In2SnI4 in #12 | HSE06 | computed smallest direct gap: 2.334 eV | hole mass (harmonic mean over directions): 0.641 m_e
Sn5GeSi3C3 in #8, (010) in-plane biaxial strain of -1% | r²SCAN | density of states within about 0.4 eV of the Fermi level: 0.084 states/eV per atom | energy relative to the unstrained cell: 2.554 meV/atom | mean in-plane stress, positive in tension: -2.016 GPa
Ca3Mg3In2 in #189 | PET-OMAD-S (machine-learned potential) | elastic constant C44: 25.05 GPa | Poisson's ratio (Hill average): 0.292 | longitudinal speed of sound in a polycrystal: 3.985 km/s | transverse speed of sound in a polycrystal: 2.160 km/s | elastic Debye temperature: 234.5 K
Ba2InSn3 in #8 | HSEsol | computed band gap: 0.00 eV
CuAl3 in #11 | r²SCAN | resistivity at 300 K: 5.5 μΩ cm
ScTi2N2 in #71 | r2SCAN-L | computed band gap: 0.00 eV
Co3NiMn4 in Im-3m | r²SCAN | density: 8.069 g/cm³ | mean distance to the nearest neighbour: 2.478 Å | lattice constant a: 5.722 Å | mean distance from Ni to its 8 nearest neighbours: 2.478 Å | mean distance from Co to its 8 nearest neighbours: 2.478 Å
Cs2ZnI3Cl in #71 | r²SCAN | formation energy: -1.51 eV per atom